DFT results

With PBE, we obtain for Mn3AlC in Pm-3m a lattice constant a of 3.800 Å, a mass per unit volume of 6.168 g/cc, a mean NN distance of 2.057 Å, a distance from aluminum to the closest atom in its first coordination shell of 2.687 Å and a distance from Al to its farthest first-shell neighbor of 2.687 Å. In the lab, it shows a = 3.87 Å (perovskite, carbon content x about 1 to 1.2).